Calculated properties

PBEsol ΔSCF on r2SCAN+rVV10 geometries run on bare C54-TiSi2(001), surface Ti atom (bonded to 8 Si, and to O of the adsorbate; 0.2 Å above the adsorbate-free surface's top heavy atom) beside intact adsorbed MoOCl4, coverage 0.64 per nm² (remark: its lab check passed, but had no case like this; the thin slab distorts; the surface is metastable, as it has a lower form; partly dissociated, with a bond stretched by over 18%; its calibration, in a metal, may not carry over; at best metastable, as a reacted form is lower) finished: Ti 2p3/2 binding energy (referenced to the Fermi level, calibrated to one measured line) = 454.13 eV